TASK run on oxygen interstitial close to the amorphous Hf0.5Zr0.5O2/amorphous SiO2 interface, located 4.0 Å from interface 1 within a-Hf0.5Zr0.5O2, at q = +2 bonded to 3 Hf + 1 O, at q = -2 bonded to 1 Hf + 1 Si (remark: one site in one model; shallow levels aren't counted; includes a wider rearrangement of the stack; a charge that is stable in HSE06 wasn't tried in r2SCAN; the defect moves or rebonds away from this site; its depth differs with its charge) finished: energetically favored charge state with the Fermi level at the top of the valence band of amorphous Hf0.5Zr0.5O2 = 0.00 e, stable charge q with the Fermi energy at the amorphous Hf0.5Zr0.5O2 conduction-band edge = -2 e